With HSE06 on r²SCAN geometries, we obtain for c-Ge (Fd-3m) at a substitutional C doping level of 8.1×10²⁰ cm⁻³ (atomic fraction 1.85%) (periodic arrangement of neutral dopant atoms, undoped bulk r2SCAN cell dimensions, without spin-orbit coupling, E_CBM evaluated at L) (remark: not checked against measurements; the doped cell is a semimetal) a position of the Γ conduction-band minimum relative to Ec before doping of -0.035 eV, an energy of the conduction-band valley 0.81 of the way from the zone centre to X in the undoped crystal, measured from the conduction-band edge of 0.318 eV and a change with doping in the height above the conduction band edge of the valley lying 0.81 of the way from Γ to X of 0.167 eV. Calculations on Ge (Fd-3m) with Sn on 0.463% of the Ge sites (2.0×10²⁰ cm⁻³) (periodic array of neutral dopants, at the undoped r2SCAN lattice, no spin-orbit coupling, conduction band edge taken at L) with TASK on r²SCAN geometries (remark: not checked against measurements) yield a position of the Γ conduction-band minimum relative to Ec before doping of -0.077 eV, a doping-induced change in the conduction valley offset EΓ − Ec of 0.002 eV, an energy of the conduction-band valley 0.81 of the way from the zone centre to X in the undoped crystal, measured from the conduction-band edge of 0.439 eV and a change with doping in the height above the conduction band edge of the valley lying 0.81 of the way from Γ to X of -0.007 eV. With LAK on r²SCAN geometries, we obtain for Ge (Fd-3m) with Bi on 0.463% of the Ge sites (2.0×10²⁰ cm⁻³) (periodic array of neutral dopants, at the undoped r2SCAN lattice, no spin-orbit coupling, conduction band edge taken at L) (remark: not checked against measurements) a position of the Γ conduction-band minimum relative to Ec before doping of 0.032 eV, a doping-induced change in the conduction valley offset EΓ − Ec of -0.016 eV, an energy of the conduction-band valley 0.81 of the way from the zone centre to X in the undoped crystal, measured from the conduction-band edge of 0.301 eV and a change with doping in the height above the conduction band edge of the valley lying 0.81 of the way from Γ to X of -0.005 eV. With TASK on r²SCAN geometries, we obtain for c-Ge (Fd-3m) at a substitutional Al doping level of 3.4×10²⁰ cm⁻³ (atomic fraction 0.781%) (periodic arrangement of neutral dopant atoms, undoped bulk r2SCAN cell dimensions, without spin-orbit coupling, E_CBM evaluated at L) (remark: not checked against measurements) a position of the Γ conduction-band minimum relative to Ec before doping of -0.077 eV, a doping-induced change in the conduction valley offset EΓ − Ec of 0.011 eV, an energy of the conduction-band valley 0.81 of the way from the zone centre to X in the undoped crystal, measured from the conduction-band edge of 0.439 eV and a change with doping in the height above the conduction band edge of the valley lying 0.81 of the way from Γ to X of -0.010 eV. With LAK on r²SCAN geometries, we obtain for c-Ge (Fd-3m) at a substitutional Al doping level of 6.8×10²⁰ cm⁻³ (atomic fraction 1.56%) (periodic arrangement of neutral dopant atoms, undoped bulk r2SCAN cell dimensions, without spin-orbit coupling, E_CBM evaluated at L) (remark: not checked against measurements) a position of the Γ conduction-band minimum relative to Ec before doping of 0.032 eV, a doping-induced change in the conduction valley offset EΓ − Ec of 0.024 eV, an energy of the conduction-band valley 0.81 of the way from the zone centre to X in the undoped crystal, measured from the conduction-band edge of 0.301 eV and a change with doping in the height above the conduction band edge of the valley lying 0.81 of the way from Γ to X of -0.017 eV. With HSE06 on r²SCAN geometries, we obtain for c-Ge (Fd-3m) at a substitutional Sb doping level of 6.8×10²⁰ cm⁻³ (atomic fraction 1.56%) (periodic arrangement of neutral dopant atoms, undoped bulk r2SCAN cell dimensions, without spin-orbit coupling, E_CBM evaluated at L) (remark: not checked against measurements) a position of the Γ conduction-band minimum relative to Ec before doping of -0.042 eV, a doping-induced change in the conduction valley offset EΓ − Ec of 0.029 eV, an energy of the conduction-band valley 0.81 of the way from the zone centre to X in the undoped crystal, measured from the conduction-band edge of 0.322 eV and a change with doping in the height above the conduction band edge of the valley lying 0.81 of the way from Γ to X of -0.003 eV. Calculations on Ge (Fd-3m) with P on 3.12% of the Ge sites (1.4×10²¹ cm⁻³) (periodic array of neutral dopants, at the undoped r2SCAN lattice, no spin-orbit coupling, conduction band edge taken at L) with TASK on r²SCAN geometries (remark: not checked against measurements) yield a position of the Γ conduction-band minimum relative to Ec before doping of -0.077 eV, a doping-induced change in the conduction valley offset EΓ − Ec of -0.084 eV, an energy of the conduction-band valley 0.81 of the way from the zone centre to X in the undoped crystal, measured from the conduction-band edge of 0.439 eV and a change with doping in the height above the conduction band edge of the valley lying 0.81 of the way from Γ to X of 0.016 eV.